MS1 run on ordered Zr₀.₅Ti₁.₅N (010) surface [#38], t_film = 13.9 Å finished: density of states within about 0.2 eV of the Fermi level = 0.648 states/eV per atom
r2SCAN meta-GGA run on diamond (carbon), neutral Hᵢ center, 54-atom supercell, elemental reference states finished: formation energy = 5.25 eV
HISS run on dilead trioxide (Pb₂O₃) [#14], (001) facet, t_film = 3.6 Å finished: calculated smallest direct gap = 2.493 eV
optB86b-vdW run on RhInBr₆ [#5], two-dimensional (2D) nanosheet, number of layers: 1 finished: ionization energy = 6.64 eV
HSE06 hybrid DFT run on Pt₂YSrP₂ (112̄0) surface [#164], t_film = 4.1 Å finished: calculated band gap = 0.00 eV
HSE06 hybrid DFT run on Tl₂KBr₃ (010) surface [#71], t_film = 13.1 Å finished: electron affinity = 2.04 eV
r²SCAN+SOC run on MoZrGe (001) surface [#62], t_film = 8.3 Å (remark: doubtful: it includes the strain energy of another functional's geometry) finished: surface energy = 2.31 J/m²
DFT (PBEsol) run on AlCoLa (010) surface [#14], t_film = 8.8 Å finished: surface energy = 1.17 J/m²
SG4 run on CsClF₆ [#166] (remark: doubtful) finished: electron effective mass = 2.49 electron masses
DFT (PBEsol) run on TaNbMo2C2 [P3m1], W substituting for Ta, 1 in 4 finished: density of states within about 0.4 eV of the Fermi level = 0.388 states/eV per atom
r2SCAN meta-GGA run on CdGePAs [Cc], (010) surface, 16.5 Å film finished: electron affinity = 4.42 eV
r2SCAN meta-GGA run on IrTa₄ [#87], Co_Ir center, 1 out of 5 finished: substitution energy = 1.87 eV
HSE06 hybrid DFT run on Au₄NiY₅ (110) surface [#123], t_film = 9.9 Å finished: calculated band gap = 0.00 eV
DFT (PBEsol) run on BiFePb₂O₆ (010) surface [#12], t_film = 8.5 Å (remark: not the ground state) finished: work function = 5.31 eV
SevenNet-l3i5 (machine-learned potential) run on Y₆SiC₂I₆ [#12] (remark: doubtful: it includes the strain energy of another functional's geometry) finished: formation energy = -1.11 eV per atom
r2SCAN meta-GGA run on LaMg₄Ba₃ [#123] finished: density of states within about 0.4 eV of the Fermi level = 0.937 states/eV per atom
r²SCAN+rVV10 run on Mg₁₄SiSb [#187], neutral Oᵢ center, 32-atom supercell, elemental reference states (remark: doubtful: it includes the strain energy of another functional's geometry) finished: formation energy = -4.90 eV
vdW-DF2 run on MgPb4S4Se [C2/m] finished: calculated widest gap near the Fermi level = 0.732 eV, calculated gap between filled and empty levels = 0.732 eV
DFT (PBEsol) run on La2ScTiO6 [P21/c] finished: calculated band gap = 0.00 eV
DFT (PBEsol) run on HfTa2Mn3 [P4/mmm], (110) surface, 8.6 Å film finished: spin polarisation near the Fermi level = -33.78 %, largest spin moment on one atom = 1.690 μB
HSE06 hybrid DFT run on AgLaSeTe (112̄0) surface [#166], t_film = 7.1 Å finished: surface energy = 0.43 J/m²
HSE06 hybrid DFT run on NiPdPt₂Fe₂ (010) surface [#8], t_film = 7.6 Å finished: calculated band gap = 0.00 eV
HSE06+D3 run on ordered Hf₀.₆Zr₀.₂Ti₀.₂Se₂ [#8], two-dimensional (2D) nanosheet, number of layers: 1 finished: calculated band gap = 0.96 eV
MACE-MPA-0+D3(BJ) (machine-learned potential) run on ZrSn4S2Se8 [P3m1], neutral Sn vacancy (site 4 of 4), 45-atom cell, from the pure elements finished: formation energy = 4.07 eV